Computed values

rock salt niobium(IV) carbide was studied in DFT-PBE, where its density of states within about 0.2 eV of the Fermi level equals 0.374 states/eV per atom and its mean Fermi velocity equals 7.992 10⁵ m/s.
Within DFT (r2SCAN), BaSn₅ (P6/mmm, hexagonal) is found to have a density of states within about 0.2 eV of the Fermi level of 0.474 states/eV per atom.
C15 HfZn₂ was studied in DFT-PBE, where its density of states within about 0.2 eV of the Fermi level equals 1.121 states/eV per atom.
Within DFT-PBEsol, beta-molybdenum diboride (R-3m, rhombohedral) is found to have a density of states within about 0.2 eV of the Fermi level of 0.309 states/eV per atom, a Drude plasma energy (mean over directions) of 6.267 eV, a Drude plasma energy (in the basal plane) of 5.563 eV, a Drude plasma energy (along c) of 7.479 eV, a resistivity times mean free path, ρλ (mean over directions) of 8.597 10⁻¹⁶ Ω m² and a resistivity times mean free path, ρλ (in the basal plane) of 10.11 10⁻¹⁶ Ω m².
Within DFT (LDA), tantalum monocarbide (P-62m, hexagonal) (on the lattice of TaN) is found to have a density of states within about 0.2 eV of the Fermi level of 0.661 states/eV per atom.
Within DFT-PBE, TiTa₃ (Cmmm, orthorhombic) is found to have a density of states within about 0.2 eV of the Fermi level of 1.589 states/eV per atom and a mean Fermi velocity of 3.456 10⁵ m/s.
rock salt scandium mononitride (Fm-3m, cubic) (+1.6% uniaxial strain along [110]) was studied in DFT-PBEsol, where its density of states within about 0.2 eV of the Fermi level equals 0.029 states/eV per atom, its energy relative to the unstrained cell equals 3.469 meV/atom and its uniaxial stress, positive in tension equals 6.142 GPa.
BaAlGe (I4₁md, tetragonal) was studied in DFT-PBEsol, where its density of states within about 0.2 eV of the Fermi level equals 0.658 states/eV per atom, its Drude plasma energy (mean over directions) equals 3.143 eV, its Drude plasma energy (in the basal plane) equals 3.292 eV, its Drude plasma energy (along c) equals 2.823 eV, its resistivity times mean free path, ρλ (mean over directions) equals 20.69 10⁻¹⁶ Ω m² and its resistivity times mean free path, ρλ (in the basal plane) equals 19.45 10⁻¹⁶ Ω m².
NbMoCo₆ (P-6m2, hexagonal) was studied in DFT-PBE, where its density of states within about 0.2 eV of the Fermi level equals 1.043 states/eV per atom.
Within DFT (r2SCAN), Li5Zn2 (R-3m) is found to have a density of states within about 0.2 eV of the Fermi level of 0.410 states/eV per atom.
Within RPBE, NbTa₂C₃ (I4/mmm, tetragonal) is found to have a density of states within about 0.2 eV of the Fermi level of 0.293 states/eV per atom.
β-Sn (I41/amd) (+2.4% biaxial strain in the (001) plane) was studied in DFT (r2SCAN), where its density of states within about 0.2 eV of the Fermi level equals 0.460 states/eV per atom, its mean Fermi velocity equals 13.34 10⁵ m/s, its Drude plasma energy (mean over directions) equals 9.030 eV, its Drude plasma energy (in the basal plane) equals 9.298 eV, its Drude plasma energy (along c) equals 8.468 eV and its resistivity times mean free path, ρλ (mean over directions) equals 8.701 10⁻¹⁶ Ω m².
Within SCC-DFTB (tight binding), Ag (Fm-3m) (-2% biaxial strain in the (001) plane) is found to have a density of states within about 0.2 eV of the Fermi level of 0.337 states/eV per atom, a mean Fermi velocity of 11.68 10⁵ m/s, an energy relative to the unstrained cell of 0.540 meV/atom and a mean in-plane stress, positive in tension of -0.563 GPa.
Within DFT (r2SCAN), ScMg (Pm-3m) (on the lattice of ScAg) is found to have a density of states within about 0.2 eV of the Fermi level of 1.007 states/eV per atom, a mean Fermi velocity of 3.579 10⁵ m/s, a shear modulus (Hill average) of 44.71 GPa, a Young's modulus (Hill average) of 114.7 GPa, an elastic constant C11 of 113.2 GPa and an elastic constant C12 of 75.47 GPa.
Within WC, LiNi₂Si (Fm-3m, cubic) (on the lattice of LiCu2Si) is found to have a density of states within about 0.2 eV of the Fermi level of 0.647 states/eV per atom, a mean Fermi velocity of 4.763 10⁵ m/s and a largest spin moment on one atom of 0.000 μB.
Within DFT (r2SCAN), YTiGa (P4/nmm, tetragonal) (remark: doubtful: the average over energy may be far from the value at the Fermi level itself, and can even change the other way) is found to have a density of states within about 0.2 eV of the Fermi level of 0.964 states/eV per atom.
CsS₂ (I4/mmm, tetragonal) was studied in DFT-PBE, where its density of states within about 0.2 eV of the Fermi level equals 1.491 states/eV per atom and its mean Fermi velocity equals 1.880 10⁵ m/s.
Within DFT (LDA), TaNbN₂ (Pmm2, orthorhombic) is found to have a density of states within about 0.2 eV of the Fermi level of 0.069 states/eV per atom.
Within DFT-PBE, LaCo2B2 (I4/mmm) is found to have a density of states within about 0.2 eV of the Fermi level of 0.430 states/eV per atom.
β-CoGa (on the lattice of CoAl) was studied in RPBE, where its density of states within about 0.2 eV of the Fermi level equals 0.593 states/eV per atom, its mean Fermi velocity equals 2.712 10⁵ m/s, its spin polarisation near the Fermi level equals 33.78 %, its largest spin moment on one atom equals 0.144 μB, its Drude plasma energy (mean over directions) equals 4.137 eV and its resistivity times mean free path, ρλ (mean over directions) equals 12.37 10⁻¹⁶ Ω m².
Within DFT-PBE, rock-salt LaP (Fm-3m) is found to have a density of states within about 0.2 eV of the Fermi level of 0.103 states/eV per atom.
Within DFT (r2SCAN), LiIn₂Ge (Fm-3m, cubic) is found to have a density of states within about 0.2 eV of the Fermi level of 0.514 states/eV per atom and a mean Fermi velocity of 6.807 10⁵ m/s.
AlB2-type tantalum diboride (P6/mmm, hexagonal) (+5.4% shear strain between [1-100] and [0001]) was studied in DFT (r2SCAN), where its density of states within about 0.2 eV of the Fermi level equals 0.310 states/eV per atom, its mean Fermi velocity equals 9.062 10⁵ m/s, its Drude plasma energy (mean over directions) equals 9.113 eV, its resistivity times mean free path, ρλ (mean over directions) equals 5.989 10⁻¹⁶ Ω m², its energy relative to the unstrained cell equals 18.70 meV/atom and its shear stress equals 12.21 GPa.
AlB2-type HfB2 (P6/mmm) was studied in PBE+SOC, where its density of states within about 0.2 eV of the Fermi level equals 0.100 states/eV per atom.
Within DFT-PBE, Pt₂Ga₃ (P-3m1, trigonal) (+1.5% biaxial strain in the (0001) plane, other dimensions held) is found to have a density of states within about 0.2 eV of the Fermi level of 0.226 states/eV per atom.
Within DFT (r2SCAN), WNb₃ (P4/mmm, tetragonal) is found to have a density of states within about 0.2 eV of the Fermi level of 1.046 states/eV per atom, a mean Fermi velocity of 5.684 10⁵ m/s, a shear modulus (Hill average) of 33.65 GPa, a Young's modulus (Hill average) of 95.66 GPa, an elastic constant C11 of 295.8 GPa and an elastic constant C12 of 165.6 GPa.
Within DFT (LDA), Ge₂O (P-3m1, trigonal) is found to have a density of states within about 0.2 eV of the Fermi level of 0.354 states/eV per atom and a mean Fermi velocity of 9.809 10⁵ m/s.
Within DFT (r2SCAN), TiNb₂CN₂ (P-6m2, hexagonal) is found to have a density of states within about 0.2 eV of the Fermi level of 0.672 states/eV per atom, a shear modulus (Hill average) of 159.1 GPa, a Young's modulus (Hill average) of 403.8 GPa, an elastic constant C11 of 526.4 GPa, an elastic constant C12 of 188.7 GPa and an elastic constant C13 of 107.5 GPa.
α-titanium (at 5 GPa) was studied in SCAN, where its density of states within about 0.2 eV of the Fermi level equals 0.882 states/eV per atom and its mean Fermi velocity equals 3.080 10⁵ m/s.
Ti₃Pt (Pm-3n, cubic) was studied in DFT (r2SCAN), where its density of states within about 0.2 eV of the Fermi level equals 1.111 states/eV per atom.
Within DFT-PBEsol, PdAg (P4/mmm) (on the lattice of PdZn) (remark: doubtful) is found to have a density of states within about 0.2 eV of the Fermi level of 0.570 states/eV per atom.
KRh₂P₂ (I4/mmm, tetragonal) was studied in DFT (LDA), where its density of states within about 0.2 eV of the Fermi level equals 0.284 states/eV per atom.